Calculations on TiTaAlN (space group P-6m2) with LDA yield a density of states N(E) averaged over approximately EF ± 0.2 eV of 0.414 states/eV per atom.

Calculations on MgLaNi2As2 (space group P-3m1) with BLYP yield a density of states N(E) averaged over approximately EF ± 0.2 eV of 0.600 states/eV per atom.

Calculations on SrMg2PtGe (space group I4mm) with SG4 yield a density of states N(E) averaged over approximately EF ± 0.2 eV of 0.459 states/eV per atom.

With HSE06, we obtain for HfTiAg (space group P4/nmm) a density of states N(E) averaged over approximately EF ± 0.2 eV of 0.461 states/eV per atom.